DFT results

r2SCAN + Landauer transport predicts that the Σ51 (117)[1-10] symmetric tilt grain boundary in CsCl-type RuAl (remark: this method missed its lab check on pure metals' clean boundaries) has a spin-up RA product of 1.30 fΩ m² and a RA_↓ of 1.41 fΩ m².
LDA + Landauer transport gives a junction of two fcc Cu(111) electrodes with 45.2 O atoms per nm² between them (stack order bottom → top, close-packed atomic rows parallel, both electrodes aligned) (remark: the same calculation in r2SCAN missed its lab check on sharp joins of pure metals; an idealized interface; its magnetic state is unsure; a lower structure may exist) a spin-up RA product of 22.8 fΩ m² and a RA_↓ of 23.3 fΩ m².